orthorhombic TiSi₂ in Cmcm, I bound to the Ti vacancy, I surrounded by 10 Si and 3 Ti, one Si atom transferred from the Si to the Ti sublattice / r²SCAN / minimum I-Si distance 2.70 Å / minimum I-Ti distance 2.71 Å / distance from I to the nearest ideal Si lattice site (vacant) 0.08 Å